First-principles data

Q: What does HSE06 give for F on O's site next to Y on Hf's site in monoclinic HfO2 in P21/c (charge -1, spin 1/2, on the O site with 3 Hf at a mean 2.08 Å, about C1 symmetry, nucleus: Hf with 7 O at 2.04 to 2.24 Å, 3.53 Å from the atom with the most spin)?
A: The net spin within the atom's Voronoi cell is 0.010 electrons and the d contribution to the site's PAW-sphere spin magnetisation is 0.010 electrons.

Task: estimate the r²SCAN on HSE06 geometries result for Sc on Si's site next to Si on C's site in 4H-SiC in P63mc (4H polytype, charge 0, spin 1/2, on the quasi-cubic site of C and the quasi-cubic site of Si, about C3v symmetry, nucleus: Si with 4 C at 1.88 to 1.96 Å, 6.77 Å from the atom with the most spin).
Answer: net spin within the atom's Voronoi cell 0.007 electrons